We ran r²SCAN on the (11-22) surface of hexagonal Mn5Si3 [P63/mcm] and found that its work function is 4.27 eV.